When the reaction O-[C8H11O2Si]* + HfCp(NMe2)3 → O-Hf(C5H5)(NMe2)2* + [C8H11O2Si]NMe2 (HfCp(NMe2)3 = (cyclopentadienyl)tris(dimethylamido)hafnium) at a full inhibitor layer of trimethoxy(phenyl)silane (bound by SiPh(OMe)3 + H* → SiC8H11O2* + CH4O; 2.1 per nm²) on OH-terminated amorphous SiO2 (4.1 OH nm⁻²) (1.45 nm² cell) is calculated with r²SCAN+rVV10 (remark: one patch of a glass that a learned potential made; the slab has a lower form), the reacting Si-N distance at the transition state is 2.40 Å, the reacting Hf-O distance at the transition state is 4.14 Å, the reacting Si-O distance at the transition state is 1.70 Å and the reacting Hf-N distance at the transition state is 2.21 Å. When the reaction O-[C3H9Si]* + Mo(NtBu)2(NMe2)2 → O-Mo(NtBu)2(NMe2)* + [C3H9Si]NMe2 (Mo(NtBu)2(NMe2)2 = bis(tert-butylimido)bis(dimethylamido)molybdenum) at a full inhibitor layer of (dimethylamino)trimethylsilane (bound by SiMe3(NMe2) + H* → SiC3H9* + C2H7N; 2.7 per nm²), less one molecule per cell, on amorphous Al2O3 with 7.2 OH per nm² (1.11 nm² cell) is calculated with r²SCAN+rVV10 (remark: one patch of a glass that a learned potential made; the slab has a lower form), the reacting Si-N distance at the transition state is 1.89 Å, the reacting Mo-O distance at the transition state is 2.12 Å, the reacting Si-O distance at the transition state is 2.24 Å and the reacting Mo-N distance at the transition state is 2.22 Å.